With r2SCAN, we obtain for Hg(HF2)2 (No. 70) a distance between the nearest hydrogen and fluorine atoms of 1.14 Å and a distance between the nearest mercury and fluorine atoms of 2.38 Å. Calculations on Y2MgInN (P4/mmm) with r2SCAN yield a distance between the nearest magnesium and nitrogen atoms of 2.20 Å, a distance between the nearest yttrium and nitrogen atoms of 2.41 Å and a distance between the nearest yttrium and indium atoms of 3.26 Å. With r2SCAN, we obtain for intermetallic CaY5Zn6 (No. 65) a distance between the nearest yttrium and zinc atoms of 3.05 Å and a distance between the nearest calcium and zinc atoms of 3.14 Å. With r2SCAN+rVV10, we obtain for silver magnesium aluminum selenide (Ag2MgAlSe4) (No. 82) a distance between the nearest aluminum and selenium atoms of 2.39 Å, a distance between the nearest magnesium and selenium atoms of 2.56 Å and a distance between the nearest silver and selenium atoms of 2.60 Å.